1. Rb2CuCl2Br2 (P21/c), Ag substituting for Cu, 1 in 4: r²SCAN (remark: doubtful: it includes the strain energy of another functional's geometry) ΔE_sub 0.09 eV